At the r²SCAN+rVV10 level, CdMgSi$_{2}$P$_{4}$ (I-4, no. 82) shows a r2SCAN Boltzmann-transport lattice thermal conductivity κ$_{l}$ along the best-conducting direction at 300 K of 14.10 W/mK and a phonon thermal conductivity at 50 nm grain size normalized to the bulk value (r2SCAN with dispersion, 300 K) of 30.5 %. According to r2SCAN, BeGeSbP (Cc, no. 9) has a r2SCAN Boltzmann-transport lattice thermal conductivity κ$_{l}$ along the best-conducting direction at 300 K of 33.75 W/mK. According to r2SCAN, CdZnSi2P4 (I-4) has a r2SCAN Boltzmann-transport lattice thermal conductivity κ$_{l}$ along the best-conducting direction at 300 K of 15.75 W/mK. According to r2SCAN, Lu2UO6 (P2/c) (temperature: 300) has a r2SCAN Boltzmann-transport lattice thermal conductivity κ$_{l}$ along the best-conducting direction at 300 K of 4.88 W/mK, an average lattice thermal conductivity κ$_{L}$ at 300 K without isotope scattering (Boltzmann transport equation, r2SCAN) of 4.10 W/mK, a four-phonon contribution to the total scattering rate of heat-carrying phonons at 300 K (BTE, r2SCAN) of 6.5 %, a mean free path above which phonons carry half of the heat at 300 K (Boltzmann transport, r²SCAN) of 13.8 nm, a lattice thermal conductivity along the a axis at 300 K from the Boltzmann transport equation with r2SCAN of 3.81 W/mK and a lattice thermal cond. κ$_{latt}$ ∥ b (T = 300 K, r2SCAN, Boltzmann eq.) of 4.88 W/mK. At the r2SCAN level, ordered Mg$_{0.75}$Hg$_{0.25}$Te (P-43m, no. 215) shows a r2SCAN Boltzmann-transport lattice thermal conductivity κ$_{l}$ along the best-conducting direction at 300 K of 2.50 W/mK. At the r2SCAN level, ThGeO4 (I41/amd) shows a r2SCAN Boltzmann-transport lattice thermal conductivity κ$_{l}$ along the best-conducting direction at 300 K of 12.26 W/mK. At the r²SCAN+rVV10 level, BaBi2O6 (P-31m) shows a r2SCAN Boltzmann-transport lattice thermal conductivity κ$_{l}$ along the best-conducting direction at 300 K of 4.89 W/mK. According to r²SCAN+rVV10, the cadmium beryllium telluride Cd$_{3}$BeTe$_{4}$ (I-42m, no. 121) (temperature: 300, grain: 20) has a r2SCAN Boltzmann-transport lattice thermal conductivity κ$_{l}$ along the best-conducting direction at 300 K of 4.35 W/mK, an average lattice thermal conductivity κ$_{L}$ at 300 K without isotope scattering (Boltzmann transport equation, r2SCAN) of 4.14 W/mK, a four-phonon contribution to the total scattering rate of heat-carrying phonons at 300 K (BTE, r2SCAN) of 21.7 %, a mean free path above which phonons carry half of the heat at 300 K (Boltzmann transport, r²SCAN) of 97.2 nm, a lattice thermal conductivity along the a axis at 300 K from the Boltzmann transport equation with r2SCAN of 4.35 W/mK and a lattice thermal cond. κ$_{latt}$ ∥ b (T = 300 K, r2SCAN, Boltzmann eq.) of 4.35 W/mK. According to r²SCAN+rVV10, MgCdSn2P4 (I-4) has a r2SCAN Boltzmann-transport lattice thermal conductivity κ$_{l}$ along the best-conducting direction at 300 K of 14.65 W/mK. According to r2SCAN, ordered Mg$_{0.5}$Zn$_{0.5}$O (I-42d, no. 122) has a r2SCAN Boltzmann-transport lattice thermal conductivity κ$_{l}$ along the best-conducting direction at 300 K of 30.66 W/mK. At the r2SCAN level, ZnHfN2 (Pna21) (temperature: 300, grain: 20) shows a r2SCAN Boltzmann-transport lattice thermal conductivity κ$_{l}$ along the best-conducting direction at 300 K of 17.32 W/mK, an average lattice thermal conductivity κ$_{L}$ at 300 K without isotope scattering (Boltzmann transport equation, r2SCAN) of 16.98 W/mK, a four-phonon contribution to the total scattering rate of heat-carrying phonons at 300 K (BTE, r2SCAN) of 4.7 %, a mean free path above which phonons carry half of the heat at 300 K (Boltzmann transport, r²SCAN) of 81.7 nm, a lattice thermal conductivity along the a axis at 300 K from the Boltzmann transport equation with r2SCAN of 16.31 W/mK and a lattice thermal cond. κ$_{latt}$ ∥ b (T = 300 K, r2SCAN, Boltzmann eq.) of 14.81 W/mK. At the r2SCAN level, CdAg$_{2}$GeTe$_{2}$S$_{2}$ (C2, no. 5) shows a r2SCAN Boltzmann-transport lattice thermal conductivity κ$_{l}$ along the best-conducting direction at 300 K of 0.53 W/mK.